DFT results

* short-circuited TaN(111)/Hf0.5Zr0.5O2(001)/TaN(111) capacitor with a polar Pca2_1 film and Ta-terminated electrodes, 8 cation planes thick, ordered alloy, rock-salt TaN strained to fit the film, abrupt single-domain model, polarization counted from cubic fluorite, with 1 O added for each outermost cation at its top interface, polarized away from the top interface, planes counted from the interface that the polarization points away from: r²SCAN+rVV10 (remark: not checked against measurements) out-of-plane polar off-centering of cations relative to anions in cation plane 7 0.33 Å
* hexagonal wurtzite AlN(0001) slab between the Ti-terminated (111) surfaces of two TiN electrodes shorted together, 8 cation planes thick, rock-salt TiN strained to fit the film, abrupt single-domain model, with 1/3 N added for each outermost cation at its top interface, polarized away from the top interface, planes counted from the interface that the polarization points away from: r²SCAN+rVV10 (remark: not checked against measurements) out-of-plane polar off-centering of cations relative to anions in cation plane 7 0.58 Å, out-of-plane polar off-centering of cations relative to anions in cation plane 8 0.62 Å